Calculated properties

Q: What does WC give for In<sub>3</sub>P<sub>2</sub>Sb [I-4m2]?
A: The computed VBM–CBM gap is 0.00 eV.